Computed values

1. VPd2Ag [No. 123], Pt replacing Pd, 1 in 16: rVV10 (remark: doubtful: it includes the strain energy of another functional's geometry) substitutional energy -0.42 eV
2. Nb2MoRu [No. 225], neutral Ru vacancy, 32-atom cell, from the pure elements: LDA (remark: doubtful: it includes the strain energy of another functional's geometry) formation energy E_f 3.01 eV
3. galena (PbS), Se replacing Pb, 1 in 16: PBEsol (remark: doubtful) substitutional energy 2.67 eV
4. MoVSe2Te2 [No. 156], W replacing Mo, 1 in 4: r2SCAN+rVV10 a-axis lattice constant 3.446 angstrom, lattice constant c 13.51 angstrom, doped-site bond distance d_avg, averaged over the 6 nearest neighbours 2.631 angstrom, atomic volume change ΔΩ/Ω0 0.072 %
5. SrRuPF [No. 129], (100) facet, 8.0 Å film: PBEsol+DMFT calculated band gap 0.00 eV
6. 1T-SiTe2, Bi replacing Te, 1 in 36: HSE06+D3(BJ) (remark: doubtful) electronic density of states near the Fermi level (within about 0.4 eV) 0.295 states/eV per atom
7. CsPtF6 [R-3m], (11-20) surface, 4.0 Å film: HSE06 workfunction 8.78 eV
8. Mg4Au2Zn [No. 166], Al replacing Zn, 1 in 7: LDA electronic density of states near the Fermi level (within about 0.4 eV) 0.286 states/eV per atom